Computed values

Within rev-vdW-DF2, the (11-20) surface plane of BeLiAs (P63mc) (5.8 Å thick film) is found to have an ionisation energy of 4.66 eV. The (11-20) surface plane of VInMgCl6 (P312) (12.6 Å thick film) was studied in mBEEF, where its ionisation energy equals 6.69 eV. Within PBE0@PBE, an ultrathin sheet of ordered W0.5Mo0.5S1.5Se0.5 (Pm) (1-layer) (remark: doubtful) is found to have an ionisation energy of 6.41 eV. Within HSE06, the (110) surface plane of ZrNH (F-43m) (8.8 Å thick film) is found to have an ionisation energy of 4.92 eV. Within PBEsol, the (100) surface plane of ordered Sn0.4Ge0.6Se0.2Te0.8 (Imm2) (8.4 Å thick film) is found to have an ionisation energy of 4.40 eV. An ultrathin sheet of ordered HfPtS1.5Se2.5 (Cm) (2 monolayers) was studied in rVV10 (remark: doubtful), where its ionisation energy equals 5.56 eV. The (11-20) surface plane of LiKS (P63/mmc) (4.2 Å thick film) was studied in r2SCAN, where its ionisation energy equals 3.72 eV. The (101) surface plane of Cs2SeF4Cl2 (I4/m) (5.8 Å thick film) was studied in PBEsol, where its ionisation energy equals 6.09 eV. Within PBEsol+U, the (101) surface of tetragonal scheelite BiVO4 (I41/a) (9.3 Å film) is found to have an ionisation energy of 6.10 eV. The (010) surface of Rb2CaZn2Se4 (C2/m) (4.1 Å film) was studied in HISS, where its ionisation energy equals 5.30 eV. The (010) surface plane of SnIn2TeO8 (Cmmm) (3.5 Å thick film) was studied in PBEsol, where its ionisation energy equals 6.60 eV. Within PBEsol, the (11-20) surface of InGa2N2As (P3m1) (7.1 Å film) is found to have an ionisation energy of 5.01 eV. The (110) surface of Cs2HgF6 (Fm-3m) (6.4 Å film) was studied in HSE06, where its ionisation energy equals 8.18 eV. Within PBEsol+D3(BJ)+SOC, the (100) surface plane of SnAgBaNaSe4 (I-4) (7.4 Å thick film) is found to have an ionisation energy of 5.48 eV. Within r2SCAN, the (110) surface plane of InTlF3 (C2/m) (12.5 Å thick film) is found to have an ionisation energy of 6.03 eV. Within r2SCAN+rVV10, the (100) surface of Sr2MnO3Cl (P4/nmm) (5.8 Å film) is found to have an ionisation energy of 3.44 eV. Within LDA, an ultrathin sheet of GaInSe3 (Cmc21) (2 monolayers) is found to have an ionisation energy of 6.14 eV. The (101) surface plane of scheelite-type VLuO4 (I41/a) (4.5 Å thick film) was studied in r2SCAN+rVV10, where its ionisation energy equals 7.45 eV. The (001) surface plane of TaLaO4 (I41/a) (5.7 Å thick film) was studied in HSE06, where its ionisation energy equals 7.69 eV. The (11-20) surface of NaYSSe (R3m) (4.0 Å film) was studied in r2SCAN+D3(BJ)-ATM, where its ionisation energy equals 5.76 eV. The (010) surface of In2Al2AsSb3 (P1) (8.8 Å film) was studied in HSE06, where its ionisation energy equals 5.16 eV. Within HSE06, the (100) surface plane of Zn2CdPbSe4 (I-4) (15.3 Å thick film) is found to have an ionisation energy of 5.65 eV. Within vdW-DF-cx, the (001) surface plane of AgScSe2 (P212121) (13.1 Å thick film) is found to have an ionisation energy of 5.81 eV. The (100) surface of Sr3V2O8 (C2) (8.7 Å film) was studied in r2SCAN, where its ionisation energy equals 6.11 eV.